According to r²SCAN, Tl$_3$Cu$_2$Se$_3$ (No. 99) has a density of states at the Fermi level of 0.308 per eV per atom.
According to r2SCAN+rVV10, HgTi2Si2N5 (P3m1) has a density of states at the Fermi level of 0.16 per eV per atom.
According to r2SCAN+rVV10, Mg$_3$InS$_4$ (No. 123) has a density of states at the Fermi level of 0.074 per eV per atom.
According to r²SCAN, Li$_9$MgB$_9$ (No. 8) has a density of states at the Fermi level of 0.15 per eV per atom.
At the r²SCAN level, Li$_5$Si (No. 191) shows a density of states at the Fermi level of 0.409 per eV per atom.
According to r²SCAN, TlAs (P21/m) has a density of states at the Fermi level of 0.28 per eV per atom.
At the r²SCAN level, Cu$_2$Al (No. 189) shows a density of states at the Fermi level of 0.299 per eV per atom.
According to r²SCAN, In$_5$Sn$_3$ (No. 63) has a density of states at the Fermi level of 0.29 per eV per atom.
According to r²SCAN, Li$_2$MgGa$_3$ (No. 166) has a density of states at the Fermi level of 0.22 per eV per atom.
According to r²SCAN, Nb$_5$Pt$_3$ (No. 69) has a density of states at the Fermi level of 0.916 per eV per atom.